Within r2SCAN meta-GGA, orthorhombic AlBiGaSb [I2_12_12_1] (remark: doubtful: it includes the strain energy of another functional's geometry) is found to have an energy of mixing from Ga2SbBi and Al2SbBi in the I-42d structure of 5.035 meV/atom.